Simulation summary

crystal; space group; case; theory; remark; result
the reaction Rh(acac)(cod)* + H* → Rh(cod)* + Hacac* on Rh(111) precovered with 5.1 H per nm²; -; 1.57 nm² cell, Hacac: acetylacetone (enol), acac: acetylacetonate, cod: 1,5-cyclooctadiene; rev-vdW-DF2; "this method missed its lab check on clean surfaces' barriers; a lower path, on which other bonds change too, may exist; the clean surface's value is doubtful; the clean surface's cell may differ in width"; energy of the transition state less that on the clean surface, both relative to the gas -0.18 eV
α-cristobalite SiO2(101) with 4.9 single silanols per nm²; -; "reaction O-Co(C5H5)* + iPrOH → O-Co(OiPr)* + CpH (co-reactant's ligand exchange; following O-H* + CoCp2 → O-Co(C5H5)* + CpH; the grafted Co is bonded to one O and one OH of the surface), 1.63 nm² cell"; rev-vdW-DF2//r2SCAN+rVV10; "r2SCAN+rVV10 missed its lab check on barriers; a second program differs on some of this step's energies; its electronic state is in doubt; the reference surface isn't in its lowest form; the reference surface relaxed to a lower form"; "activation barrier (from the adsorbed state) 1.16 eV; overall barrier (largest rise from any state to a later one, desorption included) 1.44 eV"
indium zinc oxide (amorphous, 1 In per 3 Zn); -; "O atom (bonded to 4 Zn; 3.18 Å from the defect) at an O vacancy (charge +2; the missing O was bonded to 1 In and 2 Zn; nearest metals Zn at 2.2 Å, In at 2.2 Å, Zn at 2.2 Å, Zn at 2.5 Å and Zn at 2.8 Å)"; LAK on r2SCAN geometries; "such values missed their lab check; a learned potential made the glass"; quadrupole coupling C_Q of ¹⁷O -1.48 MHz
bare MgO(100); -; ordered monolayer of the thiol C10H5F17S (R-SH → RS* + H*, R = 1H,1H,2H,2H-perfluorodecyl, H* on a surface anion), 3.79 molecules per nm², 2 per cell; r2SCAN+rVV10 on rev-vdW-DF2 geometries; "not checked against measurements; protons moved, so the layer isn't quite the equation's product"; reaction energy per molecule (from the uncoated surface and the gas, negative if favourable) -1.50 eV
freestanding (101)-oriented monoclinic Hf₀.₅Zr₀.₅O₂ (P21/c) thin film with a thickness of 8 cation layers; -; Hf/Zr alternating plane by plane, after adsorption of 3 H₂O per side per 41 Å² cell; one-shot HSE06 on r2SCAN+rVV10 orbitals and geometries; "not checked against measurements; sensitive to the arrangement of H; the k-mesh can miss a band edge"; "ionisation energy (mean of both faces) 6.88 eV; electron affinity (mean of both faces) 1.12 eV; calculated band gap (counting any surface states) 5.76 eV"
the aqueous cleavage of the Si-O bond of SiH3-OH by acid hydrolysis with H3O⁺; -; 3 further explicit waters, etchant at 1 mol/L, associative path; LC-ωPBE-D3(BJ)/SMD//B3LYP-D4; "this method missed its lab check; probably too high, as the hydronium must stay beside the bond"; "Gibbs energy of the reactant complex relative to the separated reactants (25 °C) 29.1 kJ/mol; Gibbs energy of the intermediate relative to the separated reactants (adduct, 25 °C) 49.0 kJ/mol; Gibbs energy of the product complex relative to the separated reactants (25 °C) 29.6 kJ/mol"
amorphous multicomponent oxide with In, Ga and Zn cations in a mole ratio of 3:1:2; -; "In atom (bonded to 6 O; 3.75 Å from the defect) at interstitial H (charge -1; as H on metal; nearest metals Zn at 1.7 Å, In at 1.9 Å, In at 2.2 Å, In at 2.8 Å and In at 3.2 Å)"; LAK on r2SCAN geometries; "such values missed their lab check, which had only other elements; a learned potential made the glass; usually not the lowest form at this charge"; quadrupole coupling C_Q of ¹¹⁵In -203 MHz
La₂Si₂O₇ in non-crystalline form; -; reaction Si-O + CH3OH → Si-OCH3 + H-O of one molecule with one Si-O bond, at one 1.63 Å bond picked for a low transition state and for a low product, with the attacked Si bonded to 4 O, and the leaving O to 1 Si and 2 La at angles of 100° and 130° to the bond; transition-state theory on r2SCAN+rVV10; "not checked against measurements; a learned potential made the glass; other bonds change too; the search is unsure in glasses with a metal; the highest of 2 saddles; includes the molecule's move from another atom, where it may react more easily; no tunnelling or back reaction"; "log10 of the rate constant in s⁻¹ (once the molecule is beside the bond, 400 °C) 11.7; log10 of the rate constant in s⁻¹ (once the molecule is beside the bond, 900 °C) 12.1"
a single Pb adatom on monolayer WS2; -; -; r2SCAN+rVV10; this method missed its lab check on barriers; hopping diffusion barrier in the easiest direction 0.266 eV
the gas-phase protolysis TaHBr4 + H2 → TaH2Br3 + HBr; -; -; PBE0-D3(BJ)//ωB97X-D3(BJ); "the same calculation in ωB97M-V missed its lab check on activation energies; the saddle lies below the separated products"; activation enthalpy at 298 K (from separated reactants, singlet path) 125.3 kJ/mol
perovskite-type SrTiO₃/CaTiO₃ superlattice with (110) interfaces; -; 1 and 3 cation planes in turn, stress-free, space group Pcc2, pseudocubic axes a ≤ b, single domain at 0 K and fixed strain; PBEsol; "the same calculation in r2SCAN+rVV10 missed its lab check; the cell is polar, so this may be a frozen ferroelectric's response; omits the quantum motion that keeps real SrTiO3 non-polar"; "lowest principal static permittivity 44.5; middle principal static permittivity 188; highest principal static permittivity 192"
bare Ir(111); -; "C atom (bonded to 3 H and N; one of 6 alike) of intact adsorbed ZrCp(NMe2)3, coverage 0.98 per nm²"; RPBE ΔSCF on r2SCAN+rVV10 geometries; "not checked against measurements; at best metastable, as a reacted form is lower"; core-level C 1s binding-energy shift (relative to C bonded to 3 H and N in gaseous ZrCp(NMe2)3, after adding the adsorbate-free surface's work function) -0.15 eV
clean (001) facet of m-WO₃; -; etch step Br2(g) → Br (on 1 O) + Br (on 1 W) (Br2 breaking its Br-Br bond), surface area of 1.08 nm² per cell; transition-state theory on r2SCAN+rVV10; not checked against measurements; "log10 of the rate of crossing the barrier in s⁻¹ (from the gas at 1 Torr, per free site, 25 °C) -15.7; log10 of the rate of crossing the barrier in s⁻¹ (from the gas at 1 Torr, per free site, 250 °C) -8.3; log10 of the rate of crossing the barrier in s⁻¹ (from the gas at 1 Torr, per free site, 600 °C) -4.3; log10 of the rate constant of crossing the barrier in s⁻¹ (from the adsorbed state, 25 °C) -14.7; log10 of the rate constant of crossing the barrier in s⁻¹ (from the adsorbed state, 250 °C) -3.4; log10 of the rate constant of crossing the barrier in s⁻¹ (from the adsorbed state, 600 °C) 2.7"
titanium diboride; P6/mmm; Os diffusion by exchange with a vacancy, substitutional on the Ti site, paired with V_Ti; r2SCAN; "not checked against measurements; activation energies built on it missed their lab check"; "migration barrier (within the (001) plane) 5.88 eV; upper bound on the migration barrier (in all three dimensions) 9.07 eV; top of the highest hop in which the guest moves (above the lowest guest-vacancy pair) 5.88 eV"
adsorbate-free Cu (111) facet; -; "C atom (in C10H10La; bonded to H, 2 C and La; one of 10 alike) of reacted LaCp3 (split into C10H10La (on Cu) and C5H5 (on Cu)), adsorbate coverage of 1.14 per nm²"; r2SCAN on r2SCAN+rVV10 geometries; "other products may be lower; a charge-transfer final state, so the main line may lie higher"; "Bader charge of C (with the core hole, counting its charge) -1.29 e; adsorbate's gain of Bader electrons with the core hole (which overstates the charge transfer) 0.68"
a-InGaZnO₄ with 6.9 surface OH sites per nm²; -; "band of the Zn-O stretch of O bonded to Ga and Zn (mixed with the Ga-O stretch of O bonded to Ga and Zn; one mode per cell) at the reacting site after the step O-H* + O-ZnEt* → (O)2Zn* + C2H6 (earlier: ZnEt2 binds at O-H and loses Et as C2H6), in-plane cell area of 1.2 nm²"; PBEsol; "such values missed their lab check in r2SCAN+rVV10; one small patch, and a learned potential made the glass; the product may have lower forms"; harmonic wavenumber 636 cm-1
Si–Si bond-breaking reaction of F⁻ with SiF₃-Si(SiH₃)(GeH₃)₂, a cluster model for SiGe, in water; -; with 3 extra explicit water molecules and 1 M etchant, via an associative route; r2SCAN-D4/SMD//B3LYP-D4; "this method missed its lab check; no saddle was found, so a constrained structure stands in for it"; Gibbs energy of the first transition state relative to the separated reactants (Si-F forms, 25 °C) 28.0 kJ/mol
wurtzite AlN; P63mc; C on N's site next to Y on Al's site, charge 0, spin 1/2, about C3v symmetry, nucleus: Al with 4 N at 1.90 to 1.92 Å, 2.73 Å from the atom with the most spin; HSE06; the isotropic part lacks core polarization; "isotropic ²⁷Al hyperfine coupling a -5.01 MHz; axial ²⁷Al hyperfine coupling b (A∥ = a + 2b) 0.54 MHz"
electron-induced fragmentation of Mg(OH)(acac) vapor into Mg(OH) + acac⁺ (rearranged) + 2 e⁻; -; acac: acetylacetonato; ωB97M-V//ωB97X-D3(BJ); not checked against measurements; thermochemical threshold energy at 0 K 13.49 eV
gaseous GeCl2(py); -; name: dichloro(pyridine)germanium; binary-encounter-Bethe (BEB) theory on G0W0 levels//ωB97X-D3(BJ); not checked against measurements; "electron-impact ionization rate coefficient (Maxwellian electrons, kT = 2 eV) 8.2e-16 m³/s; electron-impact ionization rate coefficient (Maxwellian electrons, kT = 3 eV) 6.2e-15 m³/s; electron-impact ionization rate coefficient (Maxwellian electrons, kT = 5 eV) 3.7e-14 m³/s; electron-impact ionization rate coefficient (Maxwellian electrons, kT = 10 eV) 1.8e-13 m³/s"
bare β-Si3N4(10-10); -; "C atom (in C5H7O2; bonded to H and 2 C) of reacted acetylacetone (enol) (split into C5H7O2 (on Si) and H (on N)), coverage 0.76 per nm²"; PBEsol ΔSCF on r2SCAN+rVV10 geometries; "its lab check passed, but had no case like this; other products may be lower; less sure, as electrons probably drifted into a level that the hole pulls down"; core-level C 1s binding energy (from the vacuum level of the adsorbate-free surface, calibrated to one measured line) 290.53 eV
gallium zinc oxide (amorphous, 1 Ga per 5 Zn); -; "Ga atom (bonded to 4 O; 3.04 Å from the defect) at an O vacancy holding one H (charge -1; as H on metal; the missing O was bonded to 4 Zn; nearest metals Zn at 1.6 Å, Zn at 1.8 Å, Zn at 1.8 Å, Zn at 2.5 Å and Zn at 3.4 Å)"; r2SCAN; "such values missed their lab check; a learned potential made the glass; metals trap two of the electrons, and in HSE06 such forms are almost never as stable as charge +1"; "quadrupole coupling C_Q of ⁷¹Ga 18.0 MHz; field-gradient asymmetry η 0.74"
the reaction Ru(cymene)(tmm)* → Ru(tmm)* + cymene* on Ru(0001) precovered with 3.8 NH per nm²; -; 1.59 nm² cell, cymene: p-cymene, tmm: trimethylenemethane; rev-vdW-DF2; "this method missed its lab check on clean surfaces' barriers; the path may rise further; any barrier to entering the layer is left out; only an estimate, as no saddle converged"; energy of the transition state relative to the gas-phase reactant 0.26 eV
amorphous In-Zn oxide (In:Zn = 1:1); -; O atom (bonded to 1 In and 3 Zn at 1.86 to 2.09 Å), defect-free, quenched sample 6; r2SCAN; "such values missed their lab check; a learned potential made the glass"; "quadrupole coupling C_Q of ¹⁷O 1.36 MHz; field-gradient asymmetry η 0.51"
α-In₂Se₃-prototype monolayer AlInSeTe₂ (top to bottom Te-In-Se-Al-Te); -; polar structure (tetrahedral metal below), homogeneous polarization reversal with the lattice held fixed; LDA; "not checked against measurements; the gap closes away from the polar form, so it's sensitive to the k-mesh"; "switching barrier (from the polar form) 230.66 meV per 5-atom cell; switching barrier (back from the reversed form) 114.42 meV per 5-atom cell"
OH⁻ attack on Si(SiH₃)₃–Cl (molecular model of silicon after a halogen etch) in water with rupture of the Si–Cl bond; -; extra explicit H2O: 3, etchant: 1 mol/L, pathway: direct, no adduct; B3LYP-D4/C-PCM; this method missed its lab check; Gibbs energy rise at 25 °C (between the two points that set ωB97M-V's barrier) 40.4 kJ/mol
the transition state of the gas-phase abstraction Ir(cod)Cp + OH → Ir(cyclo[CH2CH2CHCHCH2CHCHCH])Cp + H2O; -; "doublet path; cod: 1,5-cyclooctadiene"; ωB97X-D3(BJ); -; "magnitude of the imaginary frequency 649 cm-1; total Hirshfeld charge on the first reactant's atoms 0.13 e; net spin population on the first reactant's atoms 0.31"
excess Mg atom in non-crystalline Ru₇₂B₂₈; -; initial guess: largest voids, structure relaxed, mean across sites; r2SCAN; a learned potential made the glass; "Bader charge of Mg (at the easiest hop's saddle) 1.60 e; Bader volume of Mg (at the easiest hop's saddle) 4.9 Å³; magnetic moment of Mg (at the easiest hop's saddle) 0 μB; distance from Mg to its nearest atom (at the easiest hop's saddle) 2.38 Å"
α-alumina; -; Zn_Al-Ga_Al pair, charge 0, spin 1/2, about C1 symmetry, nucleus: Zn with 5 O at 1.91 to 2.16 Å, part of the defect, 2.26 Å from the atom with the most spin; HSE06; "HSE06, which gave the structure, may spread the hole too far; the isotropic part lacks core polarization"; "principal ⁶⁷Zn hyperfine value (smallest in size) -17.3 MHz; principal ⁶⁷Zn hyperfine value (middle in size) -40.3 MHz; principal ⁶⁷Zn hyperfine value (largest in size) -43.9 MHz"
Ta2N; P-3m1; free-standing 1.02 nm diameter [0001] nanowire, 30 atoms per repeat, as Ta20N10; PBEsol on rescaled r2SCAN geometries; functionals differ widely on its moments; "largest atomic magnetic moment 0.07 μB; lowest atomic magnetic moment (negative if opposed to the largest) -0.01 μB; net sum of the atomic magnetic moments (per 30-atom cell) 0.40 μB"
cubic yttrium oxide; -; Ti_Y center, Y site type: 6 × O at mean 2.28 Å, spin polarization 0 μB at q = +1 and 1 μB at q = 0; r2SCAN; "the host also self-traps holes; such values missed their lab check"; emission width at 0 K (hole capture at charge 0) 0.60 eV
amorphous multicomponent oxide with In, Ga and Zn cations in a mole ratio of 5:1:6; -; "O atom (bonded to 1 In, 1 Ga and 2 Zn; 2.90 Å from the defect) at interstitial H (charge -1; as H on metal; nearest metals In at 1.8 Å, Ga at 2.2 Å, Zn at 2.6 Å, Zn at 2.7 Å and Ga at 2.9 Å)"; HSE06 on r2SCAN geometries; "such values missed their lab check; a learned potential made the glass; usually not the lowest form at this charge"; quadrupole coupling C_Q of ¹⁷O -1.90 MHz